Simulation summary

Within PET-OMat-S (machine-learned potential), BCuS2 (I-42d) (+2% biaxial strain in the (110) plane) is found to have a ΔE vs. the undeformed cell of 8.092 meV per atom and a mean in-plane stress (negative in compression) of 4.499 GPa. Within HISS+SOC, Pb3S2Se (C2/c) (-1.6% biaxial strain in the (001) plane) is found to have a ΔE vs. the undeformed cell of 3.925 meV per atom and a mean in-plane stress (negative in compression) of -1.453 GPa.